We ran r2SCAN on tetragonal HfH2 and found that its calculated band gap is 0.00 eV.
When the magnesium palladium oxide Mg2Pd3O8 (space group C2/m) (at T = 300 K) is calculated with r2SCAN, the median free path of the heat carriers is 110 nm, the median vg of heat-carrying phonons is 3.6 km s⁻¹ and the median lifetime of heat-carrying phonons is 26 ps.
We ran r2SCAN on the lithium niobium oxide Li5NbO5 (space group C2/c) (at T = 300 K) and found that its wavenumber below which vibrational modes carry 50% of the heat current is 73 cm^-1 and its wavenumber below which vibrational modes carry 90% of the heat current is 205 cm^-1.
When BaAl4Sb2O12 (space group I4/m) is calculated with r2SCAN, the phonon cutoff frequency is 850 cm^-1, the highest LO phonon frequency at Γ is 844 cm^-1, the phonon band center is 440 cm^-1, the Debye temperature from the mean lattice vibrational frequency is 843 K, the maximum phonon gap width Δω_max is 0 cm^-1 and the ZPVE is 81.8 meV per atom.